Within r2SCAN meta-GGA, a La5Ga2(100) slab in No. 15 (t_film = 8.0 Å) is found to have a density of states within about 0.2 eV of the Fermi level of 1.123 states/eV per atom.
A sheet of Cu2MoSe4 in P-42m (1 layer) was studied in rev-vdW-DF2, where its energy of formation equals -0.22 eV/atom.
Within r2SCAN meta-GGA, ordered Sn0.5Si0.5Ge2C in No. 6 is found to have a mean distance from Si to its nearest neighbour of 1.931 Å and a mean distance from Ge to its nearest neighbour of 2.212 Å.
CaAuAl in P-62m was studied in GGA-PBEsol, where its energy of formation equals -0.67 eV/atom.
a CsLi2BiBr6(11-20) slab in No. 148 (t_film = 10.4 Å) was studied in HISS, where its calculated smallest direct gap equals 4.167 eV.
An indium dopant on an iridium site (In_Ir) in IrNi7 in No. 225 (1 of 4 replaced) was studied in HISS, where its density of states within about 0.4 eV of the Fermi level equals 0.234 states/eV per atom, its spin polarisation near the Fermi level equals -28.18 % and its largest spin moment on one atom equals 1.129 μB.
Within GGA-PBEsol, a (010) thin film of Ba5ZnIn2 (thickness ≈ 7 Å, indices referred to the ordered cell, Ca substituted for the outermost Ba) is found to have a mean distance to the nearest neighbour of 3.330 Å, a height between the outermost atoms of 5.519 Å and a distance from a replaced site to the nearest atom of the rest of the film of 3.109 Å.
a Fe3Pd5(110) slab in No. 123 (t_film = 3.8 Å) was studied in PBEsol+SOC, where its work function equals 4.89 eV.
Within r2SCAN meta-GGA, a neutral aluminum vacancy defect (Vac_Al) (site 3 of 4) in InAl2Sb3 in No. 6 (periodic cell with 24 atoms) is found to have a mean outward shift of the defect site's first shell of neighbours of -0.201 Å and a largest shift of a host atom of 0.526 Å.
Within r2SCAN meta-GGA, the neutral carbon self-interstitial (C_i) in Y6In2CO in No. 225 (periodic cell with 30 atoms) is found to have a largest shift of a host atom of 0.086 Å.
A neutral O vacancy (site 1 of 3) in Ti4CO5 in P-1 (30-atom cell) was studied in r2SCAN meta-GGA, where its density of states within about 0.4 eV of the Fermi level equals 0.361 states/eV per atom.
Within SCAN+rVV10, a barium dopant on a strontium site (Ba_Sr) (next to 6 Au and 12 Pd) in Sr2Pd5Au5 in No. 47 (1 of 4 replaced) (remark: doubtful: it includes the strain energy of another functional's geometry) is found to have a substitution energy of 0.00 eV.